Computed values

When V2AlC MAX phase (space group #194) ((10-10) plane strained biaxially by -1%) is calculated with optPBE-vdW, the calculated band gap is 0.00 eV. Experiment gives unstrained V2AlC (MAX phase, P63/mmc) a band gap of 0 eV (a metal, no gap).
When MgCu3In2 (space group P-3m1) is calculated with MACE-MPA-0 (machine-learned potential), the energy of formation is 0.00 eV per atom.
We ran DFT (LDA) on CaOBr (space group C2/m) and found that its energy of formation is -2.37 eV per atom.
When cubic ruthenium palladium silicide (RuPdSi) (space group #216) is calculated with DFT-PBEsol (remark: without LO-TO splitting), the top optical phonon is 370 cm⁻¹.
We ran DFT-HSE06 on orthorhombic hafnium palladium silicide (Hf2PdSi2) (space group #71) and found that its volume is 16.5 Å³ per atom.
We ran DFT-r2SCAN on orthorhombic cesium potassium bromide (CsK2Br3) (space group #71) (under 2 GPa) and found that its volume is 36.4 Å³ per atom.
We ran DFT (LDA) on tetragonal Au3AsSe4 (space group #121) and found that its energy of formation is 0.26 eV per atom.
We ran MACE-MPA-0 (machine-learned potential) on orthorhombic CdZn3Te2Se2 (space group #38) and found that its bulk modulus is 46 GPa.
We ran DFT-r2SCAN on tetragonal Cd2SSe (space group #115) ((110) plane strained biaxially by +1.5%) and found that its strain normal to the (110) plane is -2.262 %.
When Ge2PtS6 (space group C2/m) is calculated with rSCAN, the calculated band gap is 1.36 eV.
When Sr5CdO6 (space group C2/m) is calculated with DFT-r2SCAN (remark: without LO-TO splitting), the top optical phonon is 442 cm⁻¹.
We ran vdW-DF-cx on orthorhombic calcium tin selenide (Ca2SnSe4) (space group #55) and found that its volume is 25.7 Å³ per atom.
When monoclinic CsNO2 (space group #8) is calculated with PBEsol+D3(BJ) (remark: without LO-TO splitting), the top optical phonon is 1298 cm⁻¹.
When tetragonal manganese aluminum silicide (Mn2AlSi) (space group #123) is calculated with DFT-PBEsol, the volume is 11.5 Å³ per atom.
When trigonal GaBNSb (space group #156) is calculated with DFT-PBEsol, the longitudinal speed of sound in a polycrystal is 5.715 km/s, the transverse speed of sound in a polycrystal is 3.277 km/s, the elastic Debye temperature is 440.1 K and the mean Fermi velocity is 4.085 10⁵ m/s.
When tetragonal zirconium ruthenium cobalt silicide (ZrRuCoSi2) (space group #119) is calculated with DFT-HSE06, the calculated band gap is 0.00 eV.
We ran DFT-PBEsol on In6As5Sb (space group Pmm2) and found that its bulk modulus is 53 GPa.
We ran AM05 on BaSbAs (space group P3m1) (remark: doubtful) and found that its mean Fermi velocity is 6.259 10⁵ m/s.
When CaLiIn5 (space group P4/mmm) (on the lattice of CaZnIn5) is calculated with MS1, the calculated band gap is 0.00 eV.
We ran MACE-MPA-0 (machine-learned potential) on RbVBr3 (space group P63/mmc) (remark: not the ground state) and found that its energy of formation is -1.37 eV per atom.
We ran DFT-r2SCAN on tetragonal La-In-Ag-Zn compound La6InAgZn4 (space group #139) (-2.4% axial strain in the [001] direction) (remark: without LO-TO splitting) and found that its top optical phonon is 133 cm⁻¹.
When monoclinic Au2CdGeS3Se (space group #8) is calculated with SevenNet-0 (machine-learned potential), the lowest optical phonon at the zone centre (negative if imaginary) is 26.52 cm⁻¹.
When monoclinic magnesium cadmium zinc selenide (Mg2CdZnSe4) (space group #8) ((001) plane strained biaxially by +0.8%) is calculated with DFT (LDA), the calculated smallest direct gap is 1.348 eV.
We ran SCAN on cubic Sc6Al2BO (space group #225) and found that its volume is 18.2 Å³ per atom.
We ran DFT-PBEsol on tetragonal barium indium telluride (BaIn2Te4) (space group #125) (remark: doubtful) and found that its mean electronic relative permittivity is 9.243, its mean lattice thermal conductivity at 300 K is 1.191 W/(m K), its lattice thermal conductivity across the c axis at 300 K is 0.951 W/(m K), its lattice thermal conductivity along the c axis at 300 K is 1.672 W/(m K), its mean lattice thermal conductivity at 300 K with a single isotope of each element is 1.198 W/(m K) and its long-wavelength refractive index (mean over directions) is 3.040.
We ran DFT-HSE06 on trigonal barium magnesium antimonide (BaMg2Sb2) (space group #164) and found that its calculated smallest direct gap is 2.125 eV.
When rhombohedral nickel tin lead oxide (Ni2SnPbO6) (space group #146) is calculated with DFT-r2SCAN, the energy of formation is -1.27 eV per atom.
When orthorhombic barium strontium copper antimonide (BaSrCu2Sb2) (space group #44) is calculated with SevenNet-l3i5 (machine-learned potential), the bulk modulus is 45 GPa.
When monoclinic Li2HgGeS2Se2 (space group #5) is calculated with DFT-r2SCAN, the volume is 22.9 Å³ per atom.
When tetragonal Rh-Co-Al compound Rh2CoAl3 (space group #123) is calculated with DFT-HSE06, the energy of formation is -1.10 eV per atom.
When trigonal Ba-Mg-Au-In compound BaMgAu2In2 (space group #164) is calculated with PET-MAD-S 1.6 (machine-learned potential), the energy of formation is -0.62 eV per atom.
We ran DFT-PBEsol on trigonal Cs6OS2 (space group #164) and found that its bulk modulus is 19 GPa.